DFT results

Q: What does PBEsol give for Ge3Si (Cm) (under biaxial strain of +3% in the (001) plane)?
A: The calculated band gap is 0.00 eV.